Simulation summary

compound & space group & case & theory & result \\
\hline
ZnNiPt2O4 & F222 & - & r²SCAN+U & maximum on-site magnetic moment 1.62 Bohr magnetons; magnetisation μ_0M 0.00 T; ferromagnetic stabilization energy relative to the lowest competing magnetic order -33.2 meV per magnetic atom \\
MgPtO3 & No. 148 & - & r²SCAN & E_form -1.58 eV/atom \\
ZnBeS2(102) surface & No. 122 & - & r²SCAN+rVV10 & surface energy 0.76 J m⁻² \\
Sb2OSe2 & No. 12 & - & r²SCAN, on the structure from HSE06+D3 & high-frequency dielectric constant calculated with r2SCAN 11.45 \\
Ca4AcIr & No. 87 & - & r²SCAN & ω_p,mid/ω_p,max (principal values) 0.84; solar absorptivity of a planar surface 39 %; T_vis (daylight, 10 nm thick film) 45 %; quasi-static Q_LSPR (−ε_1/ε_2) at 633 nm 0.54; R(633 nm) 64 %; polarization contrast in reflectance at 633 nm 15 points \\
3R-CuInO2 & - & temperature: 300 & HSE06 & BTE-predicted c-direction phonon thermal conductivity κ_ph at 300 K in HSE06 41.92 W/(m·K) \\
Zr4CN3 & No. 164 & - & r²SCAN & elastic shear modulus 149 GPa; elastic modulus 371 GPa \\
Be2Si2AsP3 & No. 5 & - & r²SCANh & E_form -0.42 eV/atom \\